When zirconium nitride (P63/mmc, #194) is calculated with r²SCAN, the formation energy is -1.89 eV per atom. In experiments on ZrN (Fm-3m), the formation enthalpy is -365.3 kJ/mol (298.15 K).
When Ca2NiSi2 (C2/m, #12) is calculated with r²SCAN, the formation energy is -0.55 eV per atom.
We ran GGA-PBEsol on BaAc6Sb4Te2Se (I4/mmm, #139) and found that its formation energy is -1.43 eV per atom.
When Ca9W2O9 (P4/nmm) is calculated with r²SCAN, the formation energy is -2.84 eV per atom.
We ran r²SCAN on Zn3Re4O17 (P-3m1, #164) and found that its formation energy is -1.66 eV per atom.
We ran r²SCAN on zinc orthovanadate (P4332, #212) and found that its formation energy is -2.14 eV per atom.
We ran r²SCAN on CaMg15Ge16AsN31 (P1) and found that its formation energy is -0.68 eV per atom.
We ran r²SCAN on NaFe4Pt2 (P42/mnm, #136) and found that its formation energy is -0.05 eV per atom.